With DFT (PBEsol), we obtain for migration of Ti along a Σ3 [1-10](111) symmetric tilt grain boundary in fcc-Rh (remark: the same calculation in r2SCAN missed its lab check) an energy of the substitutional Ti above the most stable state of Ti there of 0.00 eV and an energy of the pair of substitutional Ti and a vacancy on Rh sites above the most stable state of Ti there of 1.71 eV.